DFT results

Q: What does PBEsol ΔSCF on r2SCAN+rVV10 geometries give for a V atom (in C6H16O4V; bonded to 4 O, and to O of the surface) of the adsorbed product of the step O-VO(OiPr)2* + H2O → O-V(OH)2(OiPr)2* (earlier: VO(OiPr)3 binds at O-H and loses OiPr as iPrOH) on hydroxylated α-cristobalite SiO2(101) (single silanols, 4.9 OH/nm²) (areal coverage of 0.61 per square nanometer) (remark: not checked against measurements; the product may have lower forms; less sure, as electrons probably drifted into a level that the hole pulls down; less sure for a transition metal in a compound)?
A: The core-level V 2p3/2 binding-energy shift (relative to V bonded to 4 O in gaseous VO(OiPr)3) is 1.10 eV.

Q: What does HSE06 ΔSCF on r2SCAN+rVV10 geometries give for a V atom (in C6H14O3V; bonded to 3 O, and to 2 O of the surface) of the adsorbed product of the step O-H* + VO(OiPr)3 → O-VO(OiPr)2* + iPrOH on hydroxylated monoclinic HfO2(-111), with 2.3 terminal OH and 2.3 bridging OH per nm² (coverage 0.76 per nm²) (remark: not checked against measurements; the product may have lower forms; less sure, as electrons probably drifted into a level that the hole pulls down; less sure for a transition metal in a compound)?
A: The core-level V 2p3/2 binding-energy shift (relative to V bonded to 4 O in gaseous VO(OiPr)3) is -0.26 eV.